Computed values

InScSeS [R3m] | DFT (r2SCAN) | theoretical gap slope with log volume: 7.72 eV | theoretical least direct gap slope with log volume: 5.25 eV
TeOF₂ [P2₁] | DFT (r2SCAN) | theoretical gap slope with log volume: 1.30 eV | theoretical least direct gap slope with log volume: 1.30 eV
GeTe₂F₁₂ [Pnnm] | DFT (r2SCAN) | theoretical gap slope with log volume: 1.79 eV | theoretical least direct gap slope with log volume: 1.52 eV
I2O5 [P21/c] | DFT (r2SCAN) | theoretical gap slope with log volume: -0.01 eV | theoretical least direct gap slope with log volume: -0.05 eV
Cu₂AgF₈ [P2₁/c] | DFT (r2SCAN) | theoretical gap slope with log volume: 0.60 eV | theoretical least direct gap slope with log volume: 0.63 eV | log moment slope with log volume: 0.09
HfPbS₃ [Pnma] | DFT (r2SCAN) | theoretical gap slope with log volume: 3.24 eV | theoretical least direct gap slope with log volume: 3.17 eV